Calculations on CoTe2 (space group Pa-3) with r2SCAN yield a density of states within about 0.4 eV of the Fermi energy of 0.694 states/eV per atom. Calculations on Au2CuSn3 (space group P-6m2) with r2SCAN yield a density of states within about 0.4 eV of the Fermi energy of 0.315 states/eV per atom. Calculations on a Lu(Hf) center in 1T-hafnium ditelluride (space group P-3m1) (x_Lu = 25%) with rev-vdW-DF2 yield a density of states within about 0.4 eV of the Fermi energy of 0.245 states/eV per atom. With PBE, we obtain for Al substituting for Si in NiSi (space group Pmmn) (6.25% Al) a density of states within about 0.4 eV of the Fermi energy of 0.250 states/eV per atom. With WC, we obtain for Cl substituting for Te (6-fold site) in a sheet of GeIn2Te4 (6.25% Cl) a density of states within about 0.4 eV of the Fermi energy of 0.241 states/eV per atom. Calculations on a neutral Zr(Nb) center in ZrNbF6 (space group Fm-3m) (simulation box of 32 atoms) with r2SCAN yield a density of states within about 0.4 eV of the Fermi energy of 0.780 states/eV per atom. With PBEsol, we obtain for Hf8N5 (space group P-4m2) a density of states within about 0.4 eV of the Fermi energy of 0.444 states/eV per atom. With LDA, we obtain for a neutral v(Se) center (site 4 of 4) in MnSb2Se4 (space group P-1) (simulation box of 28 atoms) (remark: not the ground state) a density of states within about 0.4 eV of the Fermi energy of 0.194 states/eV per atom, a net spin magnetisation per cell of 19.72 μ_B and a maximum site-projected spin moment of 4.617 μ_B. Calculations on a Ta(Zr) center in ZrTiSi2 (space group P21/m) (x_Ta = 12.5%) with LDA yield a density of states within about 0.4 eV of the Fermi energy of 0.366 states/eV per atom. Calculations on Ca4Si6BC (space group R3) with r2SCAN yield a density of states within about 0.4 eV of the Fermi energy of 0.214 states/eV per atom. Calculations on CuCdHf2O6 (space group R3) with r2SCAN+rVV10 (remark: doubtful) yield a density of states within about 0.4 eV of the Fermi energy of 0.260 states/eV per atom and a spin polarization around the Fermi energy of -99.93 %. With LDA, we obtain for PbSiSe3 (space group R3m) a density of states within about 0.4 eV of the Fermi energy of 0.236 states/eV per atom. With PBEsol, we obtain for a neutral Ge(Pb) center in PbSi2Ge3 (space group P3m1) (simulation box of 24 atoms) a density of states within about 0.4 eV of the Fermi energy of 0.151 states/eV per atom. Calculations on B2PN (space group P4/mmm) with r2SCAN yield a density of states within about 0.4 eV of the Fermi energy of 0.311 states/eV per atom. Calculations on ThAu2Al2 (space group P4/nmm) with r2SCAN+D3(BJ)-ATM yield a density of states within about 0.4 eV of the Fermi energy of 0.392 states/eV per atom. With PBE, we obtain for an Ag(Cd) center in hcp cadmium (1 in every 36 substituted) a density of states within about 0.4 eV of the Fermi energy of 0.283 states/eV per atom.